Q: What does DFT-PBE give for V2NbTaO10 [Amm2] (+3% (001) biaxial strain, out-of-plane dimension fixed) (remark: doubtful)?
A: The hole mass (harmonic mean over directions) is 2.325 m_e.

Task: estimate the GLLB-SC result for Al3GaAs3Sb [Cm].
Answer: hole mass (harmonic mean over directions) 0.225 m_e

Task: estimate the DFT-PBE result for CsLiZnF4 [P4/mmm] (at 4 GPa).
Answer: hole mass (harmonic mean over directions) 1.542 m_e

Task: estimate the DFT-PBE result for TiZrBa2O6 [Pmm2] ((001)-plane biaxial strain: -0.75%) (remark: doubtful).
Answer: hole mass (harmonic mean over directions) 1.323 m_e

Q: What does DFT-PBEsol give for M'-yttrium orthotantalate ((010)-plane biaxial strain: +1%)?
A: The hole mass (harmonic mean over directions) is 1.905 m_e.

Q: What does DFT-r2SCAN give for TiCs2Br3I3 [R3m]?
A: The hole mass (harmonic mean over directions) is 0.791 m_e.

Q: What does DFT-r2SCAN give for Pb2ScSbO6 [P4/mmm] ((100)-plane biaxial strain: +3.6%)?
A: The hole mass (harmonic mean over directions) is 0.617 m_e, the energy relative to the unstrained cell is 29.83 meV/atom and the mean in-plane stress, positive in tension is 9.379 GPa.

Task: estimate the GLLB-SC result for ordered Hf0.25Ti0.75O2 [C2/m] (+2.4% shear deformation between [001] and [010]).
Answer: hole mass (harmonic mean over directions) 2.528 m_e

Task: estimate the PBEsol+D3(BJ) result for cubic antiperovskite Na3OCl ((111)-plane biaxial strain: -2%).
Answer: hole mass (harmonic mean over directions) 1.563 m_e, energy relative to the unstrained cell 3.365 meV/atom and mean in-plane stress, positive in tension -1.554 GPa

Measurements on unstrained TlBr (cubic, Pm-3m) find a hole mass of 0.7 m_e (polaron).
Q: What does DFT-r2SCAN give for thallium monobromide [F-43m] (keeping the TlCl lattice)?
A: The hole mass (harmonic mean over directions) is 1.182 m_e.

Q: What does DFT-r2SCAN give for ordered Ga0.25Al0.75N [P3m1]?
A: The hole mass (harmonic mean over directions) is 0.731 m_e.

Q: What does RPBE give for silicon(IV) selenide [I-42d]?
A: The hole mass (harmonic mean over directions) is 1.089 m_e.